Calculations on a bilayer of GaSe-type GaInS2 (S-Ga-In-S from the bottom) on PtSe2 sliding from AbC AbbA to AbC BccB stacking (sites labeled bottom to top, uppercase for anions and lowercase for cations, strained to the same lattice parameter) with rev-vdW-DF2 (remark: not checked against measurements; sensitive to the choice of valence shells) yield an interlayer binding energy (in AbC AbbA stacking) of 17.64 meV/Å², a sliding barrier per unit cell out of AbC AbbA stacking of 25.81 meV per unit cell, an area-normalized sliding barrier for sliding away from AbC AbbA stacking of 2.150 meV/Å², a ΔE_slide out of AbC BccB stacking of 12.43 meV per unit cell and a peak interlayer shear stress (out of AbC AbbA stacking) of 498 MPa.

Calculations on the gas-phase dissociative electron attachment e⁻ + TaCl3(OH) → TaCl2(OH)⁻ (rearranged) + Cl with B2GP-PLYP-D3(BJ)//ωB97X-D3(BJ) (remark: not checked against measurements) yield a minimum energy thermochemically required for the reaction at 0 K of 3.34 eV.

With HSE06 on r²SCAN geometries, we obtain for a Zn atom (bonded to 4 O; 3.94 Å from the defect) at an O vacancy with one H 2.3 Å away (charge -1; as H on metal; the missing O was bonded to 1 In and 3 Zn; the metals nearest to the vacant site are In at 1.9 Å, Zn at 2.0 Å, Zn at 2.2 Å, Zn at 2.2 Å and In at 3.0 Å) in amorphous In-Zn-O with In:Zn = 1:1 (remark: such values missed their lab check; a learned potential made the glass; it may ionize in a larger cell; metals trap two of the electrons, and in HSE06 such forms are almost never as stable as charge +1) a zinc-67 quadrupolar coupling C_Q of 11.8 MHz.

With r²SCAN+rVV10, we obtain for the reaction Ga* + 3 F* + TMEDA(g) → GaF3(TMEDA)(g) (TMEDA = tetramethylethylenediamine) at the added Ga atom (originally bonded to 6 F) on GaF₃(011̄2) with a single GaF₃ unit added (in-plane supercell area: 2.01 nm2) (remark: not checked against measurements) an overall reaction energy, normalized per atom removed of 0.64 eV.

Calculations on an unsupported 0.64-nm-thick nanosheet with (110) faces, made of AuAl₂ (#225) (3-atomic-layer-thick film) with r2SCAN (remark: this method missed its lab check on elements' work functions) yield an electron work function of 4.65 eV.

Calculations on an In atom (neighbours O at 2.01, 2.05, 2.18 and 2.28 Å; nearest metal Ga at 2.94 Å; 5.08 Å from the defect) at an O vacancy holding one H (charge 0; as H on metal; the missing O was bonded to 2 Ga and 1 Zn; nearest metals Ga at 1.7 Å, Zn at 2.0 Å, Ga at 2.3 Å, Zn at 3.0 Å and Zn at 3.4 Å) in a-InGaZnO₄ (low density, 5.24 g/cc) with r2SCAN (remark: not checked against measurements; a learned potential made the glass; it may ionize in a larger cell; this method's Ga and In couplings were 30 to 70% too small in two measured radicals; the isotropic part lacks core polarization; this form is never the stable one in HSE06) yield an isotropic hyperfine parameter a for In-115 of 1495 MHz, a principal ¹¹⁵In hyperfine coupling constant of least magnitude of 1429 MHz, a principal hyperfine parameter Aii of ¹¹⁵In (second largest in magnitude) of 1440 MHz and a principal ¹¹⁵In hyperfine coupling constant of greatest magnitude of 1616 MHz.

With r²SCAN+rVV10, we obtain for interstitial Ni in Ge4SeS3 (P-1) (an ordered alloy) a Q_Bader(Ni), q = +1 of 0.28 e, a Q_Bader(Ni), q = 0 of 0.15 e and a Q_Bader(Ni), q = -2 of 0.05 e.

With harmonic transition-state theory on RPBE//rev-vdW-DF2, we obtain for CH₃CH₂OH* → CH₃CHOH* + H* on Ru(0001) precovered with 1.3 dmpd nm⁻² (1.59 nm² cell, dmpd: 2,4-dimethylpentadienyl) a log10 of the reverse rate coefficient in s⁻¹ per surface site at 300 °C, for unit coverages of the reacting species of 7.0.

With r2SCAN, we obtain for a Ge dangling bond (backed by two Si and one Ge) with added NH2 near the interface of SiO2 on relaxed Si0.25Ge0.75(001) (1.4 Å into the Si0.25Ge0.75 from interface 1) (remark: one site in one model; the site was built around H, so may be tight; a lower structure may be missing; the passivant also bonds to other atoms; its depth differs with its charge; not checked against measurements) a binding energy (positive if bound) relative to a free NH₂ radical, charge 0 before and after of 2.73 eV, a binding energy (bound if positive) w.r.t. the free NH₂ radical, p-type limit with EF at the VBM of Si₀.₂₅Ge₀.₇₅ of 2.73 eV, an energy to remove the bound NH₂ as a free radical, with EF at mid-gap of Si₀.₂₅Ge₀.₇₅ of 2.73 eV and a binding energy of NH₂ (positive for bound) referenced to the free NH₂ radical, EF at the conduction-band minimum of Si₀.₂₅Ge₀.₇₅ of 2.54 eV.

Calculations on an O atom (bonded to C, and to Zr of the surface) of intact adsorbed acetone on pristine monoclinic ZrO₂(1̄11) (coverage = 0.75/nm2) with HSE06 ΔSCF on r²SCAN+rVV10 geometries (remark: not checked against measurements; a bond of the surface opens) yield a core-level O 1s binding-energy shift (relative to O bonded to C in gaseous acetone) of -2.17 eV.

With ωB97M-V//ωB97X-D3(BJ), we obtain for the product complex of the gas-phase protolysis Ti(N(CH3)2)2Cl2 + HCl → Ti(N(CH3)2)Cl3 + HN(CH3)2 (singlet state) (remark: not checked against measurements) an enthalpy minus the summed enthalpies of the isolated reactants, all at 298 K of -122.6 kJ mol⁻¹.

Calculations on the (C(Si) + N(C)) complex in 3C-SiC (3C host, spin-1/2 center in the 0 charge state, symmetry close to C_3v) with PBEsol on HSE06 geometries yield a combined contribution of all carbon atoms to the net spin magnetisation of 0.45 electrons, a combined contribution of all nitrogen atoms to the net spin magnetisation of 0.01 electrons and a combined contribution of all silicon atoms to the net spin magnetisation of 0.53 electrons.

Calculations on an O atom (bonded to 1 H at 1.00 Å and 3 Ga at 1.95 to 2.12 Å; bonded to the added H; 4.1 Å into the amorphous InGaZnO4 from the interface) at N on O's site with added H (charge +6; 3.7 Å into the amorphous InGaZnO4 from the interface) in a stack of bilayer of a-Al₂O₃ on top of a-InGaZnO₄ with r²SCAN ΔSCF on HSE06 geometries (remark: atoms' shifts narrowly missed their lab check; one small model of the interface; includes a wider rearrangement of the stack; an unsure alignment; atoms move off their sites) yield a ΔEB(O 1s) relative to the same atom in the defect-free system of 2.95 eV.

With r2SCAN, we obtain for V migration by the vacancy mechanism in Ni3Si (Pm-3m) (on Ni's site, paired with a vacancy of Ni) a Bader charge on V in the most stable configuration of 1.09 e, a μ(V) in the lowest-energy state of 1.02 μ_B, a defect relaxation volume in the ground state of 0.8 Å^3, a nearest vanadium-nickel separation in the lowest-energy state of 2.37 angstrom and a nearest vanadium-silicon separation in the lowest-energy state of 2.50 angstrom.

Calculations on the gas-phase dissociative ionization e⁻ + Co(acac)(CO) → Co(acac) + CO⁺ + 2 e⁻ (acac: acetylacetonato) with B2GP-PLYP-D3(BJ)//ωB97X-D3(BJ) (remark: not checked against measurements; spin-contaminated; an electronic state is unsure) yield a minimum energy thermochemically required for the reaction at 0 K of 16.69 eV.

Calculations on wurtzite Al₀.₇₅Sc₀.₂₅N with Ti on 8.33% of the cation sites and C on 8.33% of the anion sites (no applied stress, one quasirandom Al₃₂Sc₁₂Ti₄C₄N₄₄ supercell, single-domain homogeneous reversal by way of the h-BN-type structure) with r2SCAN (remark: not checked against measurements) yield a ferroelectric switching barrier of 101.2 meV per formula unit, an energy of the switched state referenced to the as-built state, dopants staying on the same sites of 29.9 meV per formula unit and a Psp (half the switching charge along c) of 110.1 μC cm⁻².

Calculations on the reaction Al(iPr-amd)I* → AlI* + iPr-amd* on Al-terminated Ni2Al3(10-11) (iPr-amd: N,N'-diisopropylacetamidinate) with rev-vdW-DF2 (remark: this method missed its lab check) yield an activation barrier relative to the adsorbed reactant of 1.54 eV.

Calculations on an O atom (neighbours In at 2.07 Å (which has 5 O), In at 2.12 Å (6 O), In at 2.15 Å (6 O); 2.21 Å from the defect) at an O vacancy (charge +2; the missing O was bonded to 3 In; nearest metals In at 2.0 Å, In at 2.1 Å, In at 2.2 Å, In at 3.4 Å and In at 3.6 Å) in a-In₂O₃ with r2SCAN (remark: not checked against measurements; a learned potential made the glass; without the cell's charged background, about 0.2 eV higher per unit of positive charge; with the core hole its sign may differ) yield an initial-state chemical shift of the O 1s binding energy from its mean in the defect-free film of 0.29 eV and a ΔEB(O 1s, initial state) with respect to the same site in the defect-free cell of 0.46 eV.

With PBE0-D3(BJ)/SMD//B3LYP-D4 with 12 explicit outer waters, we obtain for the binding of C₂H₆O₂ to aqueous [Ge(OH)₅]⁻, giving [Ge(C₂H₄O₂)(OH)₃]⁻ with release of 2 H₂O (ligand, in any protonation state: ethylene glycol) (remark: not checked against measurements, and ωB97M-V/SMD's mean absolute error on binding constants is 2.5 log units) a log_10 K (25 °C) of 4.0.

Calculations on an O vacancy near the interface of amorphous Al2O3 on ZnO(11-20) (3.5 Å into the amorphous Al2O3 from interface 2, at a site bonded to 3 Al, Fermi level at the VBM of ZnO, against O2 molecules) with HSE06 (remark: one site in one model; not checked against measurements) yield a formation energy of the defect with charge q = 0 of 6.42 eV.

Calculations on a shorted metal-ferroelectric-metal structure of Pca2_1 HfO₂(001) with Mo(110) as top and bottom electrodes (8 cation planes thick, bcc Mo strained to fit the film, abrupt single-domain model, polarization counted from cubic fluorite, with 1/2 N added for each outermost cation at its top interface, polarized toward the top interface) with HSE06 band edges on the r²SCAN+rVV10 line-up (remark: this method missed its lab check) yield an n-type SBH (polarization away from the interface) of 2.31 eV, an n-type Schottky barrier with polarisation pointing towards the interface of 2.26 eV, a p-type SBH (polarization away from the interface) of 3.81 eV and a hole injection barrier at the electrode to which the polarization points of 3.86 eV.

With r²SCAN on HSE06 geometries, we obtain for Li on Al's site in wurtzite AlN (P63mc) (charge 0, spin 1, about Cs symmetry, nucleus: Al with 4 N at 1.87 to 1.89 Å, 1.89 Å from the atom with the most spin, mean of 2 alike) an integrated spin magnetization in the atom's Voronoi volume of -0.003 electrons.

With r²SCAN ΔSCF, we obtain for the (In(Sn) + Y(Sn)) complex in α-SnO (charge 0, atom: In with 4 O at 2.33 to 2.36 Å, part of the defect) (remark: such values missed their lab check, which had only other elements) an In 3d BE shift referenced to the indium-on-tin defect with charge -1 of 0.38 eV, an initial-state component of the In 3d XPS chemical shift, referenced to indium substituting for tin in the -1 charge state of 0.37 eV and an In 3d XPS shift due to final-state effects (referenced to indium substituting for tin in the -1 charge state) of 0.01 eV.

With r²SCAN+rVV10, we obtain for the etch step (*N)2SiF2 + HF(g) + H2O(g) → (*N)SiF3 + *NH + H2O(g) (HF breaking the Si-N back bond, with H2O as the proton's relay; once the site has reacted with 1 HF; the site also has a dative bond to *NH2) on β-Si₃N₄(0001) surface with 6.0 OH groups and 6.0 NH groups per nm² (lateral cell size: 1.50 nm²) (remark: the surface is metastable, as it has a lower form) a dipole moment change Δμz per cell (z pointing out of the surface, after minus before the step, any volatile product removed) of 0.15 e Å.

With r²SCAN+rVV10, we obtain for the band of the O-H stretch of weakly hydrogen-bonded OH bonded to Hf (one mode per cell) at the reacting site before the step O-Hf(C5H5)(OH)2* + H2O → O-Hf(OH)3* + CpH (earlier: HfCp(NMe2)3 binds at O-H and loses NMe2 as HNMe2, then H2O replaces the grafted group's NMe2 with OH, releasing HNMe2 (twice)) on α-cristobalite SiO2(101) with 4.9 single silanols per nm² (1.6 nm² cell) (remark: such values missed their lab check in r2SCAN+rVV10; rough for a hydrogen-bonded group) a ν_anh (Morse estimate) of 3514 cm-1.

With rev-vdW-DF2, we obtain for AlH(CH₃)₂* dissociation into Al(CH₃)₂* and H* on Al-terminated RuAl(100) with 16.7 preadsorbed O atoms per nm² (periodic surface cell of 1.07 square nanometres) (remark: this method missed its lab check on clean surfaces' barriers; the layer has a lower arrangement that the search missed; the surface itself rearranges; the layer rearranges into a lower form than its reference; only an estimate, as no saddle converged; it binds differently on the clean surface) a transition-state energy relative to that on the clean surface, both referenced to the gas phase of -1.11 eV.

With r²SCAN (VASP), we obtain for Ga solute atom at an Au lattice site, coherent TB on (111), in Au (#225) (remark: this method missed its lab check) a change in fault energy per 1% of sites, estimated for a dilute random solid solution of -1.3 mJ/m².

With TASK on r²SCAN+rVV10 geometries, we obtain for a polar orthorhombic Hf₀.₅Zr₀.₅O₂(111) thin film (space group Pca2_1) with iridium (111) top and bottom electrodes shorted together (6 cation planes thick, ordered alloy, fcc Ir strained to fit the film, abrupt single-domain model, polarization counted from cubic fluorite, with 1 O added for each outermost cation at its top interface, polarized toward the top interface) (remark: not checked against measurements) an out-of-plane electric field in the film (negative when opposite to the polarization) of 7.2 MV/cm.

With r²SCAN+rVV10 on r²SCAN geometries, we obtain for an additional iridium atom in the amorphous GeSe matrix (charge state q = -1, electron chemical potential at midgap, average over the cells' most stable sites) (remark: not checked against measurements; a learned potential made the glass) a solution energy relative to bulk Ir of -0.59 eV and a dissolution energy with respect to a free Ir atom of -8.16 eV.

With r²SCAN+rVV10//rev-vdW-DF2, we obtain for the reaction Hf(MeCp)* → Hf* + (MeCp)* on Si-terminated HfSi(210) (axes b < c < a) (remark: this method puts whole depositions too far uphill) an energy change of the surface reaction, each species adsorbed on its own of 1.81 eV.

Calculations on C on Ge's site next to S on Ge's site in diamond-cubic Ge (Fd-3m) (at the measured lattice, charge 0, C3v symmetry) with RPBE yield an average distance between the defect C and its 3 neighbouring Ge atoms in a supercell of 64 lattice sites sampled at a single k-point of 1.949 angstrom and an average distance between the defect S and its 3 neighbouring Ge atoms in a supercell of 64 lattice sites sampled at a single k-point of 2.413 angstrom.

Calculations on a Cl atom (in Cl3Ti; bonded to Ti; one of 3 alike) of the adsorbed product of the step TiCl4 → TiCl3* + Cl* on clean GaAs(110) surface (coverage = 0.74/nm2) with r²SCAN ΔSCF on r²SCAN+rVV10 geometries (remark: not checked against measurements; the product may have lower forms; less sure, as electrons probably drifted into a level that the hole pulls down) yield a chemical shift ΔEb of the chlorine 2p3/2 binding energy relative to chlorine bonded to titanium in TiCl₄ vapour of -1.65 eV and a final-state component ΔE_final of the Cl 2p3/2 shift from Cl bonded to Ti in TiCl₄ gas of -1.97 eV.